DFT results

formula, symmetry, case, functional, remark, result, measured
CaCdAsBr, P-6m2, "(11-20) facet, 7.2 Å slab", PBE+D3(BJ), -, ionization energy 4.46 eV, -
Pb2Bi2Te5, Cm, "(010) facet, 12.7 Å slab", DFT (PBE), -, electron affinity 3.56 eV, -
TiS2, P-3m1, "sheet, 2 layers", DFT (PBE), doubtful, density of states within about 0.2 eV of the Fermi level 0.138 states/eV per atom, -
Fe2Ni3, R-3m, "(10-11) surface, 8.5 Å film", DFT (PBEsol), -, surface energy 2.78 J/m2, -
diamond cubic Si, Fd-3m, "(001) surface, 17.8 Å film, hydrogen-capped", DFT (r2SCAN), -, electron affinity 3.88 eV, -
Sn3S2Se4, P3m1, -, DFT (LDA), -, calculated widest gap near the Fermi level 0.452 eV; calculated gap between filled and empty levels 0.452 eV, -
TlBi2, P6/mmm, "(11-20) facet, 5.8 Å slab", DFT (r2SCAN), doubtful: it includes the strain energy of another functional's geometry, surface energy 0.18 J/m2, -
ScInO3, R3c, -, revPBE, -, hole mass (harmonic mean over directions) 1.894 m_e, -
Mg3ZnCd2Te6, Cm, -, DFT (r2SCAN), -, shortest distance between two atoms 2.664 Å, -
TaNbN2, P-3m1, "(10-10) facet, 5.1 Å slab", DFT (PBE), -, mean distance to the nearest neighbour 2.117 Å; distance between the film's outermost nuclei 3.813 Å; shortest distance between two atoms 2.065 Å, -
quartz (silica), P3121, "neutral V_O center, 27 atoms per supercell", HSE06@PBE, -, calculated widest gap near the Fermi level 6.850 eV; calculated gap between filled and empty levels 6.850 eV, "undoped SiO2 (quartz, P3121): band gap 9.0 eV (approximate)"
monoclinic hafnium oxide, P21/c, "(010) facet, 10.4 Å slab", DFT (PBE), -, ionization energy 3.68 eV, -
Si3Ge2Sn, P3m1, -, DFT (PBEsol), -, lowest optical phonon at the zone centre (negative if imaginary) 50.94 cm⁻¹, -
MnIn2O4, I41/amd, "Br_O center, sublattice concentration 1/16", DFT (r2SCAN), -, lattice constant a 6.492 Å; lattice constant c 9.180 Å; mean distance from the doped site to its 4 nearest neighbours 2.697 Å; change in volume per atom 5.053 %, -
MoSi3C4, Cm, "neutral V_Si center (site 3 of 6), 32-atom supercell, elemental reference states", DFT (LDA), doubtful: it includes the strain energy of another functional's geometry, defect formation energy 5.71 eV, -
ScGaIn2O6, R3, -, MACE-MPA-0 (machine-learned potential), -, transverse speed of sound in a polycrystal 3.333 km/s; elastic Debye temperature 484.0 K, -